DFT-PBEsol predicts that β′-NbRu (uniaxial strain ε = +2.4% along [110]) has a calculated band gap of 0.00 eV. DFT (LDA) predicts that a sheet of Ta4MoS10 (+3.2% biaxial strain in its plane) has a density of states within about 0.2 eV of the Fermi level of 0.545 states/eV per atom. HSE06@PBE predicts that Na2TaNbO6 [P4/mmm] has a calculated smallest direct gap of 3.836 eV. DFT-PBE gives GeSi2O6 [C222, orthorhombic] (uniaxial strain ε = -0.5% along [100]) a mean electron mass of 0.54 m_e.